Simulation summary

PtPdCa2H8 [C2/m, no. 12] by GGA-PBEsol -> directionally averaged hole effective mass (harmonic mean) 0.569 m_0, Hill-averaged shear modulus GH 18.74 GPa, polycrystalline Young's modulus (Hill) 49.75 GPa, max. Γ phonon freq. (computed cell) 2095 1/cm, E_mix (ref. CaPtH4 and CaPdH4, both Immm) 0.199 meV atom⁻¹, Poisson's ratio from the Hill-averaged bulk and shear moduli 0.327
HIrS2 [R3m, no. 160] by TPSS -> directionally averaged hole effective mass (harmonic mean) 0.989 m_0
GaB4P4Sb [I-4] by LDA -> directionally averaged hole effective mass (harmonic mean) 0.352 m_0
Ga2Cu3ScO6 [P-3m1, no. 164] by LDA (remark: doubtful) -> directionally averaged hole effective mass (harmonic mean) 1.607 m_0
CdPb3SSe3 [Imm2, no. 44] by mTASK -> directionally averaged hole effective mass (harmonic mean) 0.255 m_0
MoLuN3 [Cmcm, no. 63] by r²SCAN -> directionally averaged hole effective mass (harmonic mean) 0.720 m_0, Hill-averaged shear modulus GH 77.78 GPa, polycrystalline Young's modulus (Hill) 201.2 GPa, Poisson's ratio from the Hill-averaged bulk and shear moduli 0.293, speed of sound (longitudinal, polycrystalline) 5.757 km s⁻¹
IrSrCsH6 [F-43m, no. 216] by r²SCAN (remark: doubtful) -> directionally averaged hole effective mass (harmonic mean) 8.581 m_0
BaRbSbCl6 [P312, no. 149] by r²SCAN+rVV10 -> directionally averaged hole effective mass (harmonic mean) 1.969 m_0
Zn3HgMg2Te6 [P3m1, no. 156] by GGA-PBEsol -> directionally averaged hole effective mass (harmonic mean) 0.203 m_0, Hill-averaged shear modulus GH 16.39 GPa, polycrystalline Young's modulus (Hill) 43.63 GPa, C11 68.53 GPa, C12 31.17 GPa
PtScP [F-43m, no. 216] by WC (remark: doubtful: the gap is so narrow that the bands may be inverted) -> directionally averaged hole effective mass (harmonic mean) 0.109 m_0
Ga2AlIn3Sb6 [P31m, no. 157] by mBJ -> directionally averaged hole effective mass (harmonic mean) 0.110 m_0
CaSiSeO6 [P312, no. 149] by SOGGA11 (remark: doubtful) -> directionally averaged hole effective mass (harmonic mean) 3.601 m_0
Sr5N2S2 [C2/m, no. 12] by HSE -> directionally averaged hole effective mass (harmonic mean) 2.154 m_0, Hill-averaged shear modulus GH 26.56 GPa, polycrystalline Young's modulus (Hill) 68.12 GPa, Poisson's ratio from the Hill-averaged bulk and shear moduli 0.282, speed of sound (longitudinal, polycrystalline) 4.737 km s⁻¹, polycrystalline transverse sound velocity 2.609 km s⁻¹
Al2Ge2O7 [C2/m] by r²SCAN+D3(BJ) (remark: doubtful) -> directionally averaged hole effective mass (harmonic mean) 1.759 m_0
Ga4SiGeSe2 [I-4] by HISS -> directionally averaged hole effective mass (harmonic mean) 0.205 m_0, Hill-averaged shear modulus GH 40.96 GPa, polycrystalline Young's modulus (Hill) 102.0 GPa, max. Γ phonon freq. (computed cell) 411.2 1/cm, E_mix (ref. Ga2SiSe and Ga2GeSe, both I-42d) 0.302 meV atom⁻¹, Poisson's ratio from the Hill-averaged bulk and shear moduli 0.245
B6SbP5 [P31m, no. 157] by HSE -> directionally averaged hole effective mass (harmonic mean) 0.346 m_0
MgTeO4 [I-4, no. 82] by HISS (remark: doubtful) -> directionally averaged hole effective mass (harmonic mean) 5.581 m_0
CuAgSr2O4 [C2/m, no. 12] by TASK -> directionally averaged hole effective mass (harmonic mean) 0.686 m_0
Sb3GaSe2S2Te2 [Cm] by r²SCAN+D3(BJ) -> directionally averaged hole effective mass (harmonic mean) 0.482 m_0, Hill-averaged shear modulus GH 16.60 GPa, polycrystalline Young's modulus (Hill) 41.80 GPa, max. Γ phonon freq. (computed cell) 271.2 1/cm, E_mix (ref. Sb3GaSe4Te2 and Sb3GaS4Te2, both Cm) -4.624 meV atom⁻¹, Poisson's ratio from the Hill-averaged bulk and shear moduli 0.259
In3Sc2LaTe6 [Cm, no. 8] by HSE -> directionally averaged hole effective mass (harmonic mean) 0.217 m_0, max. Γ phonon freq. (computed cell) 219.1 1/cm, E_mix (ref. ScInTe2 and LaInTe2, both R3m) 12.74 meV atom⁻¹
Al5P3Sb2 [R3m, no. 160] by r²SCAN -> directionally averaged hole effective mass (harmonic mean) 0.267 m_0
Ag2InGaSSe3 [P1] by HISS -> directionally averaged hole effective mass (harmonic mean) 0.395 m_0, Hill-averaged shear modulus GH 18.88 GPa, polycrystalline Young's modulus (Hill) 50.99 GPa, max. Γ phonon freq. (computed cell) 344.8 1/cm, E_mix (ref. Ag2In2SSe3 and Ag2Ga2SSe3, both C2) 0.625 meV atom⁻¹, Poisson's ratio from the Hill-averaged bulk and shear moduli 0.350
ZnHgCd2Se4 [Amm2, no. 38] by TASK -> directionally averaged hole effective mass (harmonic mean) 0.292 m_0
ZnCdCs2F6 [Fm-3m, no. 225] by GAM (remark: doubtful) -> directionally averaged hole effective mass (harmonic mean) 1.287 m_0